Simulation summary

According to ωB97X-D3(BJ), the gas-phase ligand transfer Mo(allyl)Cp(CO)2 + SiCl4 → MoCpCl(CO)2 + SiCl3CH2CHCH2 has a d(Mo-C) for the reacting bond of reactant 1 of 2.20 Å, a Mayer bond order of the reacting Mo-C bond in the first reactant of 1.98, a Mo Hirshfeld charge (first reactant) of 0.38 e, a R_Si–Cl (reacting bond in reactant 2) of 2.02 Å, a BO_Mayer(Si–Cl) of the reacting bond in reactant 2 of 1.25 and a Hirshfeld charge on Si in the second reactant of 0.34 e.